{"formula": "ligand-exchange pathway from RhF₆ + AlCl₃ to RhClF₅ + AlCl₂F in the gas phase", "xc": "transition-state theory with Eckart tunneling on r²SCAN-D4//ωB97X-D3(BJ)", "remark": "not checked against measurements; in ωB97M-V at 300 °C it's limited by collisions, so only an upper bound; a lower saddle may exist; overstated, as the saddle lies below the reactants; the pair may be trapped as a complex", "common logarithm of the high-pressure limiting rate coefficient in cm³ molecule⁻¹ s⁻¹ at 100 °C": -9.6, "common logarithm of the high-pressure limiting rate coefficient in cm³ molecule⁻¹ s⁻¹ at 200 °C": -9.6, "common logarithm of the high-pressure limiting rate coefficient in cm³ molecule⁻¹ s⁻¹ at 300 °C": -9.5, "common logarithm of the high-pressure limiting rate coefficient in cm³ molecule⁻¹ s⁻¹ at 400 °C": -9.5}
{"formula": "the gas-phase ligand exchange RhCl(CO)2 + SiH2I2 → RhI(CO)2 + SiH2ClI", "xc": "transition-state theory with Eckart tunneling on PBE0-D3(BJ)//ωB97X-D3(BJ)", "remark": "not checked against measurements; overstated, as the saddle lies below the reactants", "common logarithm of the high-pressure limiting rate coefficient in cm³ molecule⁻¹ s⁻¹ at 100 °C": -9.7, "common logarithm of the high-pressure limiting rate coefficient in cm³ molecule⁻¹ s⁻¹ at 200 °C": -9.7, "common logarithm of the high-pressure limiting rate coefficient in cm³ molecule⁻¹ s⁻¹ at 300 °C": -10.3, "common logarithm of the high-pressure limiting rate coefficient in cm³ molecule⁻¹ s⁻¹ at 400 °C": -11.1}
{"formula": "gas-phase reaction MoCl5 + B(OH)(OSiH3)2 → Mo(OB(OSiH3)2)Cl4 + HCl", "case": "second reactant: a molecular model of boron's hydroxyl; surface modeled: silica", "xc": "transition-state theory with Eckart tunneling on PW6B95-D3(BJ)//ωB97X-D3(BJ)", "remark": "not checked against measurements", "common logarithm of the high-pressure limiting rate coefficient in cm³ molecule⁻¹ s⁻¹ at 100 °C": -19.7, "common logarithm of the high-pressure limiting rate coefficient in cm³ molecule⁻¹ s⁻¹ at 200 °C": -18.9, "common logarithm of the high-pressure limiting rate coefficient in cm³ molecule⁻¹ s⁻¹ at 300 °C": -18.4, "common logarithm of the high-pressure limiting rate coefficient in cm³ molecule⁻¹ s⁻¹ at 400 °C": -18.0}
{"formula": "ligand-exchange pathway from GeCl₄ + SiH₃N(CH₃)₂ to GeCl₃N(CH₃)₂ + SiH₃Cl in the gas phase", "xc": "transition-state theory with Eckart tunneling on PW6B95-D3(BJ)//ωB97X-D3(BJ)", "remark": "not checked against measurements; part of the path wasn't followed, so the barrier may be higher", "common logarithm of the high-pressure limiting rate coefficient in cm³ molecule⁻¹ s⁻¹ at 100 °C": -23.7, "common logarithm of the high-pressure limiting rate coefficient in cm³ molecule⁻¹ s⁻¹ at 200 °C": -22.1, "common logarithm of the high-pressure limiting rate coefficient in cm³ molecule⁻¹ s⁻¹ at 300 °C": -21.0, "common logarithm of the high-pressure limiting rate coefficient in cm³ molecule⁻¹ s⁻¹ at 400 °C": -20.1}
{"formula": "ligand-exchange pathway from CuCl + Al(C₂H₅)₃ to Cu(C₂H₅) + Al(C₂H₅)₂Cl in the gas phase", "xc": "transition-state theory with Eckart tunneling on PW6B95-D3(BJ)//ωB97X-D3(BJ)", "remark": "not checked against measurements; in ωB97M-V at 300 °C it's limited by collisions, so only an upper bound; overstated, as the saddle lies below the reactants; the pair may be trapped as a complex", "common logarithm of the high-pressure limiting rate coefficient in cm³ molecule⁻¹ s⁻¹ at 100 °C": -9.5, "common logarithm of the high-pressure limiting rate coefficient in cm³ molecule⁻¹ s⁻¹ at 200 °C": -9.5, "common logarithm of the high-pressure limiting rate coefficient in cm³ molecule⁻¹ s⁻¹ at 300 °C": -9.4, "common logarithm of the high-pressure limiting rate coefficient in cm³ molecule⁻¹ s⁻¹ at 400 °C": -9.4}
{"formula": "gas-phase oxidative addition Pt(CH3)2(cod) + NH3 → PtH(CH3)2(NH2)(cod)", "case": "cod: 1,5-cyclooctadiene", "xc": "transition-state theory with Eckart tunneling on ωB97M-V//ωB97X-D3(BJ)", "remark": "this method missed its lab check on rates; may be far slower at low pressure", "common logarithm of the high-pressure limiting rate coefficient in cm³ molecule⁻¹ s⁻¹ at 100 °C": -41.6, "common logarithm of the high-pressure limiting rate coefficient in cm³ molecule⁻¹ s⁻¹ at 200 °C": -35.7, "common logarithm of the high-pressure limiting rate coefficient in cm³ molecule⁻¹ s⁻¹ at 300 °C": -31.8, "common logarithm of the high-pressure limiting rate coefficient in cm³ molecule⁻¹ s⁻¹ at 400 °C": -29.0}
{"formula": "gas-phase protolysis Rh(cod)Cp + HCl → Rh(cod)Cl + CpH", "case": "cod: 1,5-cyclooctadiene", "xc": "transition-state theory with Eckart tunneling on r²SCAN-D4//ωB97X-D3(BJ)", "remark": "the same calculation in ωB97M-V missed its lab check on rates", "common logarithm of the high-pressure limiting rate coefficient in cm³ molecule⁻¹ s⁻¹ at 100 °C": -22.7, "common logarithm of the high-pressure limiting rate coefficient in cm³ molecule⁻¹ s⁻¹ at 200 °C": -20.8, "common logarithm of the high-pressure limiting rate coefficient in cm³ molecule⁻¹ s⁻¹ at 300 °C": -19.5, "common logarithm of the high-pressure limiting rate coefficient in cm³ molecule⁻¹ s⁻¹ at 400 °C": -18.6}
{"formula": "gas-phase reaction WF6 + SiH(OSiH3)3 → W(Si(OSiH3)3)F5 + HF", "case": "second reactant: a molecular model of a hydride; surface modeled: silica", "xc": "transition-state theory with Eckart tunneling on r²SCAN-D4//ωB97X-D3(BJ)", "remark": "not checked against measurements", "common logarithm of the high-pressure limiting rate coefficient in cm³ molecule⁻¹ s⁻¹ at 100 °C": -42.8, "common logarithm of the high-pressure limiting rate coefficient in cm³ molecule⁻¹ s⁻¹ at 200 °C": -36.9, "common logarithm of the high-pressure limiting rate coefficient in cm³ molecule⁻¹ s⁻¹ at 300 °C": -33.0, "common logarithm of the high-pressure limiting rate coefficient in cm³ molecule⁻¹ s⁻¹ at 400 °C": -30.2}
{"formula": "the gas-phase protolysis SiHCl3 + (CH3)2NNH2 → SiHCl2NHN(CH3)2 + HCl", "xc": "transition-state theory with Eckart tunneling on CCSD(T)//ωB97X-D3(BJ)", "remark": "the same calculation in ωB97M-V missed its lab check on rates", "common logarithm of the high-pressure limiting rate coefficient in cm³ molecule⁻¹ s⁻¹ at 100 °C": -22.8, "common logarithm of the high-pressure limiting rate coefficient in cm³ molecule⁻¹ s⁻¹ at 200 °C": -21.2, "common logarithm of the high-pressure limiting rate coefficient in cm³ molecule⁻¹ s⁻¹ at 300 °C": -20.2, "common logarithm of the high-pressure limiting rate coefficient in cm³ molecule⁻¹ s⁻¹ at 400 °C": -19.4}
{"formula": "gas-phase reaction SiCl3(CH2CH2CH3) + Si(OCH3)(OSiH3)3 → Si(OSiH3)3(OSiCl2(CH2CH2CH3)) + CH3Cl", "case": "second reactant: a molecular model of a methoxy group; surface modeled: silica", "xc": "transition-state theory with Eckart tunneling on PBE0-D3(BJ)//ωB97X-D3(BJ)", "remark": "not checked against measurements", "common logarithm of the high-pressure limiting rate coefficient in cm³ molecule⁻¹ s⁻¹ at 100 °C": -50.5, "common logarithm of the high-pressure limiting rate coefficient in cm³ molecule⁻¹ s⁻¹ at 200 °C": -43.5, "common logarithm of the high-pressure limiting rate coefficient in cm³ molecule⁻¹ s⁻¹ at 300 °C": -38.8, "common logarithm of the high-pressure limiting rate coefficient in cm³ molecule⁻¹ s⁻¹ at 400 °C": -35.5}
{"formula": "ligand-exchange pathway from TaBr₅ + SiCl₄ to TaBr₄Cl + SiBrCl₃ in the gas phase", "xc": "transition-state theory with Eckart tunneling on r²SCAN-D4//ωB97X-D3(BJ)", "remark": "not checked against measurements", "common logarithm of the high-pressure limiting rate coefficient in cm³ molecule⁻¹ s⁻¹ at 100 °C": -29.1, "common logarithm of the high-pressure limiting rate coefficient in cm³ molecule⁻¹ s⁻¹ at 200 °C": -26.2, "common logarithm of the high-pressure limiting rate coefficient in cm³ molecule⁻¹ s⁻¹ at 300 °C": -24.2, "common logarithm of the high-pressure limiting rate coefficient in cm³ molecule⁻¹ s⁻¹ at 400 °C": -22.9}
{"formula": "gas-phase reaction SiCl3(CH2CH2CH3) + Si(O)(OSiH3)3 → SiCl3(CHCH2CH3) + Si(OH)(OSiH3)3", "case": "second reactant: a molecular model of a non-bridging oxygen, which is an Si-O radical; surface modeled: silica", "xc": "transition-state theory with Eckart tunneling on ωB97M-V//ωB97X-D3(BJ)", "remark": "not checked against measurements; overstated, as the saddle lies below the reactants", "common logarithm of the high-pressure limiting rate coefficient in cm³ molecule⁻¹ s⁻¹ at 100 °C": -15.0, "common logarithm of the high-pressure limiting rate coefficient in cm³ molecule⁻¹ s⁻¹ at 200 °C": -15.5, "common logarithm of the high-pressure limiting rate coefficient in cm³ molecule⁻¹ s⁻¹ at 300 °C": -15.8, "common logarithm of the high-pressure limiting rate coefficient in cm³ molecule⁻¹ s⁻¹ at 400 °C": -16.0}
{"formula": "gas-phase abstraction TaH3Cp2 + H → TaH2Cp2 + H2", "xc": "transition-state theory with Eckart tunneling on PBE0-D3(BJ)//ωB97X-D3(BJ)", "remark": "not checked against measurements; strong spin-orbit coupling is left out", "common logarithm of the high-pressure limiting rate coefficient in cm³ molecule⁻¹ s⁻¹ at 100 °C": -9.7, "common logarithm of the high-pressure limiting rate coefficient in cm³ molecule⁻¹ s⁻¹ at 200 °C": -9.8, "common logarithm of the high-pressure limiting rate coefficient in cm³ molecule⁻¹ s⁻¹ at 300 °C": -9.8, "common logarithm of the high-pressure limiting rate coefficient in cm³ molecule⁻¹ s⁻¹ at 400 °C": -9.8}
{"formula": "the gas-phase ligand exchange Rh(acac)(cod) + AlH3 → RhH(cod) + AlH2(acac)", "case": "acac: acetylacetonate, cod: 1,5-cyclooctadiene", "xc": "transition-state theory with Eckart tunneling on PW6B95-D3(BJ)//ωB97X-D3(BJ)", "remark": "not checked against measurements; in ωB97M-V at 300 °C it's limited by collisions, so only an upper bound; a lower saddle may exist; overstated, as the saddle lies below the reactants; the pair may be trapped as a complex", "common logarithm of the high-pressure limiting rate coefficient in cm³ molecule⁻¹ s⁻¹ at 100 °C": -9.4, "common logarithm of the high-pressure limiting rate coefficient in cm³ molecule⁻¹ s⁻¹ at 200 °C": -9.3, "common logarithm of the high-pressure limiting rate coefficient in cm³ molecule⁻¹ s⁻¹ at 300 °C": -9.3, "common logarithm of the high-pressure limiting rate coefficient in cm³ molecule⁻¹ s⁻¹ at 400 °C": -9.2}
{"formula": "protonolysis reaction In(CH₃)₃(g) + HCOOH(g) → In(HCOO)(CH₃)₂(g) + CH₄(g)", "xc": "transition-state theory with Eckart tunneling on ωB97M-V//ωB97X-D3(BJ)", "remark": "this method missed its lab check on rates; overstated, as the saddle lies below the reactants", "common logarithm of the high-pressure limiting rate coefficient in cm³ molecule⁻¹ s⁻¹ at 100 °C": -11.8, "common logarithm of the high-pressure limiting rate coefficient in cm³ molecule⁻¹ s⁻¹ at 200 °C": -12.4, "common logarithm of the high-pressure limiting rate coefficient in cm³ molecule⁻¹ s⁻¹ at 300 °C": -12.8, "common logarithm of the high-pressure limiting rate coefficient in cm³ molecule⁻¹ s⁻¹ at 400 °C": -13.0}
{"formula": "gas-phase silylation MoH2Cp2 + Si2H6 → MoH(SiH3)Cp2 + SiH4", "xc": "transition-state theory with Eckart tunneling on ωB97M-V//ωB97X-D3(BJ)", "remark": "not checked against measurements; a lower saddle may exist", "common logarithm of the high-pressure limiting rate coefficient in cm³ molecule⁻¹ s⁻¹ at 100 °C": -40.7, "common logarithm of the high-pressure limiting rate coefficient in cm³ molecule⁻¹ s⁻¹ at 200 °C": -35.1, "common logarithm of the high-pressure limiting rate coefficient in cm³ molecule⁻¹ s⁻¹ at 300 °C": -31.4, "common logarithm of the high-pressure limiting rate coefficient in cm³ molecule⁻¹ s⁻¹ at 400 °C": -28.8}
{"formula": "the gas-phase protolysis TiF4 + (CH3)2NNH2 → Ti(CH3N(CH3)NH)F3 + HF", "xc": "transition-state theory with Eckart tunneling on r²SCAN-D4//ωB97X-D3(BJ)", "remark": "the same calculation in ωB97M-V missed its lab check on rates", "common logarithm of the high-pressure limiting rate coefficient in cm³ molecule⁻¹ s⁻¹ at 100 °C": -17.4, "common logarithm of the high-pressure limiting rate coefficient in cm³ molecule⁻¹ s⁻¹ at 200 °C": -16.9, "common logarithm of the high-pressure limiting rate coefficient in cm³ molecule⁻¹ s⁻¹ at 300 °C": -16.4, "common logarithm of the high-pressure limiting rate coefficient in cm³ molecule⁻¹ s⁻¹ at 400 °C": -16.1}
{"formula": "homogeneous gas reaction RhCl₃ + H → RhCl₂ + HCl (abstraction by H)", "xc": "transition-state theory with Eckart tunneling on r²SCAN-D4//ωB97X-D3(BJ)", "remark": "not checked against measurements; in ωB97M-V at 300 °C it's limited by collisions, so only an upper bound; a ground state's spin is unsure; needs a change of spin, so may be far slower; overstated, as the saddle lies below the reactants", "doublet-channel log_10[k∞(100 °C)/(cm³ molecule⁻¹ s⁻¹)]": -8.7, "doublet-channel log_10[k∞(200 °C)/(cm³ molecule⁻¹ s⁻¹)]": -8.6, "doublet-channel log_10[k∞(300 °C)/(cm³ molecule⁻¹ s⁻¹)]": -8.6, "doublet-channel log_10[k∞(400 °C)/(cm³ molecule⁻¹ s⁻¹)]": -8.5}
{"formula": "formation of VH(OH)Cl₃ from VOCl₃ and H₂ via gas-phase addition", "xc": "transition-state theory with Eckart tunneling on CCSD(T)//ωB97X-D3(BJ)", "remark": "not checked against measurements; may be far slower at low pressure; its basis overbinds saddles with such heavy atoms, so the barrier is probably too low", "common logarithm of the high-pressure limiting rate coefficient in cm³ molecule⁻¹ s⁻¹ at 100 °C": -39.6, "common logarithm of the high-pressure limiting rate coefficient in cm³ molecule⁻¹ s⁻¹ at 200 °C": -33.9, "common logarithm of the high-pressure limiting rate coefficient in cm³ molecule⁻¹ s⁻¹ at 300 °C": -30.2, "common logarithm of the high-pressure limiting rate coefficient in cm³ molecule⁻¹ s⁻¹ at 400 °C": -27.5}
{"formula": "gas-phase addition Mo((CH3)3CN)2(N(CH3)2)2 + NH3 → Mo((CH3)3CNH)((CH3)3CN)(N(CH3)2)2(NH2)", "xc": "transition-state theory with Eckart tunneling on r²SCAN-D4//ωB97X-D3(BJ)", "remark": "not checked against measurements; may be far slower at low pressure", "common logarithm of the high-pressure limiting rate coefficient in cm³ molecule⁻¹ s⁻¹ at 100 °C": -28.0, "common logarithm of the high-pressure limiting rate coefficient in cm³ molecule⁻¹ s⁻¹ at 200 °C": -25.3, "common logarithm of the high-pressure limiting rate coefficient in cm³ molecule⁻¹ s⁻¹ at 300 °C": -23.4, "common logarithm of the high-pressure limiting rate coefficient in cm³ molecule⁻¹ s⁻¹ at 400 °C": -22.1}
{"formula": "the gas-phase ligand exchange Al(CH3)2Cl + Si2H6 → AlH(CH3)2 + SiH3SiH2Cl", "xc": "transition-state theory with Eckart tunneling on ωB97M-V//ωB97X-D3(BJ)", "remark": "not checked against measurements", "common logarithm of the high-pressure limiting rate coefficient in cm³ molecule⁻¹ s⁻¹ at 100 °C": -26.0, "common logarithm of the high-pressure limiting rate coefficient in cm³ molecule⁻¹ s⁻¹ at 200 °C": -23.6, "common logarithm of the high-pressure limiting rate coefficient in cm³ molecule⁻¹ s⁻¹ at 300 °C": -22.0, "common logarithm of the high-pressure limiting rate coefficient in cm³ molecule⁻¹ s⁻¹ at 400 °C": -20.8}
{"formula": "the gas-phase reaction HfI4 + Si(OOH)(OSiH3)3 → Hf(OOSi(OSiH3)3)I3 + HI", "case": "second reactant: a molecular model of a hydroperoxide; surface modeled: silica", "xc": "transition-state theory with Eckart tunneling on r²SCAN-D4//ωB97X-D3(BJ)", "remark": "not checked against measurements; another of the model's groups binds in the highest saddle, which may lie too low; overstated, as the saddle lies below the reactants", "common logarithm of the high-pressure limiting rate coefficient in cm³ molecule⁻¹ s⁻¹ at 100 °C": -13.4, "common logarithm of the high-pressure limiting rate coefficient in cm³ molecule⁻¹ s⁻¹ at 200 °C": -14.1, "common logarithm of the high-pressure limiting rate coefficient in cm³ molecule⁻¹ s⁻¹ at 300 °C": -14.6, "common logarithm of the high-pressure limiting rate coefficient in cm³ molecule⁻¹ s⁻¹ at 400 °C": -14.9}
{"formula": "the gas-phase reaction Zr(N(CH3)2)4 + SiH3NHSiH3 → Zr(N(SiH3)2)(N(CH3)2)3 + HN(CH3)2", "case": "second reactant: a molecular model of an imide bridge; surface modeled: silicon nitride", "xc": "transition-state theory with Eckart tunneling on PW6B95-D3(BJ)//ωB97X-D3(BJ)", "remark": "not checked against measurements; overstated, as the saddle lies below the reactants", "common logarithm of the high-pressure limiting rate coefficient in cm³ molecule⁻¹ s⁻¹ at 100 °C": -15.9, "common logarithm of the high-pressure limiting rate coefficient in cm³ molecule⁻¹ s⁻¹ at 200 °C": -15.9, "common logarithm of the high-pressure limiting rate coefficient in cm³ molecule⁻¹ s⁻¹ at 300 °C": -15.9, "common logarithm of the high-pressure limiting rate coefficient in cm³ molecule⁻¹ s⁻¹ at 400 °C": -15.8}
{"formula": "the gas-phase reaction CH3CH2OH + SiCl(OSiH3)3 → HCl + Si(OSiH3)3(OCH2CH3)", "case": "second reactant: a molecular model of a chloride; surface modeled: silica", "xc": "transition-state theory with Eckart tunneling on PW6B95-D3(BJ)//ωB97X-D3(BJ)", "remark": "not checked against measurements", "common logarithm of the high-pressure limiting rate coefficient in cm³ molecule⁻¹ s⁻¹ at 100 °C": -23.6, "common logarithm of the high-pressure limiting rate coefficient in cm³ molecule⁻¹ s⁻¹ at 200 °C": -22.2, "common logarithm of the high-pressure limiting rate coefficient in cm³ molecule⁻¹ s⁻¹ at 300 °C": -21.2, "common logarithm of the high-pressure limiting rate coefficient in cm³ molecule⁻¹ s⁻¹ at 400 °C": -20.4}